Simulation summary

Compound  Case  Theory  Remark  Result
bare (111) face of copper  reaction Hf(NEtMe)4 → Hf(NEtMe)3* + NEtMe* (Hf(NEtMe)4 = tetrakis(ethylmethylamido)hafnium) at a full inhibitor layer of acetylacetone (enol) (bound by Hacac → C5H7O2* + ½ H2; 2.7 per nm²), surface cell area 1.48 nm²  rev-vdW-DF2//r2SCAN+rVV10  not checked against measurements; a product has no bond to the surface, and might desorb; includes a rearrangement of the surface; the inhibitors move aside, over an unknown barrier  reaction energy before product desorption, relative to the separated reactants -1.55 eV
MoO(C2H5)Cl3(a) → MoO(C2H4)Cl3(a) + H(a) on the Mo(110) facet  -  r2SCAN+rVV10//rev-vdW-DF2  this method puts whole depositions too far uphill  ΔEr (each adsorbed species calculated separately) -1.02 eV